* ordered Sr1.5Ca0.5LaTe3 [C2/m]: r2SCAN+rVV10 average Sr Bader charge 1.43 e, average Ca Bader charge 1.47 e, average La Bader charge 1.58 e, average Te Bader charge -1.49 e
* Cu3Se2Cl2 [P2/m]: r²SCAN average Cu Bader charge 0.62 e, average Se Bader charge -0.28 e, average Cl Bader charge -0.64 e